Calculated properties

Sb₃ScSe₄Te₂, 2D sheet by PBEsol → computed bandgap 0.77 eV
intermetallic Y₃Ru₃Ga₈ (space group No. 12), neutral gallium self-interstitial, 28-atom supercell by PBEsol → density of states within about 0.4 eV of the Fermi energy 0.490 states/eV per atom
GeO₄Ti (space group No. 12), (100) face, 4.7 Å thick film by LDA (remark: doubtful: it includes the strain energy of another functional's geometry) → surface formation energy 1.53 J/m²
Mg₄SSe₂SnTe₂ (space group No. 6) by r²SCAN → mean separation ⟨d⟩ between sulfur and its 6 closest neighbors 2.786 Å, mean separation ⟨d⟩ between selenium and its 6 closest neighbors 2.810 Å
Ag2HgSnS2Se2 (space group Fmm2) by PBEsol → compression modulus 57 GPa
intermetallic MgMnAu₂ (space group No. 225), (110) face, 6.8 Å thick film by PBEsol → net magnetization 1.04 Bohr magnetons per atom
intermetallic Cu₂Sn₃ (space group No. 167), (0001) face, 10.5 Å thick film by PBEsol → density of states within about 0.2 eV of the Fermi energy 0.502 states/eV per atom
Fe4Pt3Ni2 (space group C2/m) by r²SCAN (remark: doubtful: it includes the strain energy of another functional's geometry) → formation enthalpy -0.23 eV/atom
intermetallic Ti₅Sn₃ (space group No. 193), lutetium substituting for titanium (8-fold site), 1/20 substitution by HSE06 → density of states within about 0.4 eV of the Fermi energy 0.524 states/eV per atom
Pt3Se4Te2, neutral Te vacancy (site 2 of 2) in a sheet, 27-atom cell, from the pure elements by HSE06 (remark: doubtful: it includes the strain energy of another functional's geometry) → defect formation enthalpy ΔHf 2.18 eV
MgO₆Si₂Sn (space group No. 15) by SevenNet-l3i5 (machine-learned potential) → formation enthalpy -2.42 eV/atom
Se₆TaTe₂W₃ (space group No. 156), phosphorus substituting for selenium (site 6 of 6), 1/18 substitution by r2SCAN+D3(BJ) → cell parameter a 3.391 Å, c lattice constant 26.38 Å, average distance from the dopant site to its 3 nearest neighbors 2.418 Å, relative change in volume per atom -0.838 %
double perovskite Ca₂FeO₆Os, (010) face, 8.3 Å thick film by PBEsol (remark: doubtful) → net magnetization 0.20 Bohr magnetons per atom
CaYPd4Al2 (space group P-6m2), Ta substituting for Y, 1 in 4 by PBEsol → energy of substitution 2.25 eV
intermetallic BaCaZn (space group No. 107), (110) face, 13.6 Å thick film by PBEsol → work function Φ 2.68 eV
BO₂SeY (space group No. 36), (100) face, 5.6 Å thick film by TASK → ionization potential (IP) 5.29 eV
intermetallic Ti₅NbIr₆ (space group No. 71), (010) face, 10.5 Å thick film by r2SCAN+SOC → density of states within about 0.2 eV of the Fermi energy 0.557 states/eV per atom
Hf₂Se₅Te₃Zr₂ (space group No. 156) by rev-vdW-DF2 → density of states within about 0.4 eV of the Fermi energy 0.270 states/eV per atom
intermetallic Hf₄FeGa (space group No. 124), (101) face, 8.3 Å thick film by HSE06 → density of states within about 0.2 eV of the Fermi energy 0.806 states/eV per atom
lanthanum vanadium oxide (LaVO₃) (space group No. 167), neutral vanadium antisite on the lanthanum site, 30-atom supercell by PBEsol (remark: not the ground state) → density of states within about 0.4 eV of the Fermi energy 0.502 states/eV per atom, spin polarisation near the Fermi level 83.75 %, net spin magnetic moment per cell 14 μB, maximum site-projected spin moment 2.011 μB
intermetallic Hf₂TiAl₃ (space group No. 194), (101̄0) face, 13.9 Å thick film by PBEsol → surface formation energy 1.81 J/m²
americium phosphide (AmP) (space group No. 225), (001) face, 11.3 Å thick film by r²SCAN → surface formation energy 0.81 J/m²
Cu2ZnSiSe4 (space group I-42m), Ga substituting for Zn, 1 in 4 by rMS-RPBEl → computed occupied-unoccupied gap 0.000 eV
Ba₂BiHgSb (space group No. 36), germanium substituting for antimony, 1/6 substitution by PBEsol+D3 (remark: doubtful: it includes the strain energy of another functional's geometry) → energy of substitution 1.21 eV
Al₂Ga₃PSb₄ (space group No. 160), (112̄0) face, 6.4 Å thick film by AM05 (remark: doubtful: it includes the strain energy of another functional's geometry) → surface formation energy 0.56 J/m²
S₄Se₂Sn₃ (space group No. 2), 2D sheet, 1L by HSE06@PBE → computed direct band gap 2.360 eV
LaRuPdSi2 (space group I-4m2), (100) surface, 12.3 Å film by r2SCAN+SOC → density of states within about 0.2 eV of the Fermi energy 0.439 states/eV per atom
NaCl-type HRu by r2SCAN+SOC → density of states within about 0.2 eV of the Fermi energy 0.558 states/eV per atom, avg. Fermi velocity vF 6.117 10⁵ m/s
ordered LaAs₀.₅Sb₀.₅ (space group No. 123) by PBEsol → atomic volume 31.1 Å^3/atom
Mg2Cd3SSe4 (space group Cm), neutral S interstitial, 30-atom cell by GW (G0W0 from r2SCAN) → computed max. energy gap near EF 2.317 eV, computed occupied-unoccupied gap 2.317 eV
AsP₂Rb₂ (space group No. 69), neutral vacant rubidium site (8-fold site), 50-atom supercell by PBEsol (remark: doubtful) → net spin magnetic moment per cell 0.463 μB, maximum site-projected spin moment 0.014 μB
strontium cobalt nitride (SrCo₂N₂) (space group No. 140), (100) face, 6.0 Å thick film by PBEsol → surface formation energy 2.05 J/m²